Simulation summary

| Compound | System | Functional | Remark | Stable charge state at the VBM of 4H-SiC [e] | Stable charge state at the CBM of 4H-SiC [e] |
|---|---|---|---|---|---|
| complex of added oxygen and a trivalent carbon center (back-bonded to three Si) near the interface in SiO2-covered polar-face 4H-SiC | depth 0.9 Å in the 4H-SiC, SiO2 on C-face (000-1), interface 2 | r²SCAN | one site in one model; shallow levels aren't counted; a lower structure may be missing; the passivant also bonds to other atoms | 1 | -1 |